[HSE] Ca4ZrN4 (space group P-1): calculated bandgap = 2.17 eV
[r²SCAN+rVV10] KMgPO4·H2O (space group Pmn21): theoretical density = 2.74 g/cm^3, E_compound − E_competing phases = -20 meV atom⁻¹, cohesive energy per atom = 4.79 eV atom⁻¹